DFT results

Formula & Symmetry & System & Method & Remark & Result \\
\hline
Sc6In2GaN9 & P-31m & neutral N vacancy (site 1 of 3), 36-atom cell & DFT-PBE & doubtful & total spin magnetic moment of the cell 0.131 μ_B; largest local magnetic moment (spin contribution) 0.016 μ_B \\
chloromagnesite (MgCl$_2$) & - & two-dimensional crystal, 1 layer & r²SCAN+D3(BJ) & - & average electron effective mass 0.41 m_0 \\
Al$_2$ScInO$_6$ & #14 & (001) facet, 7.7 Å film & DFT (r2SCAN) & - & valence band maximum below the vacuum level 6.1 eV \\
TiZrO$_4$ & #51 & - & DFT-PBEsol & - & volume 13 Å³/atom \\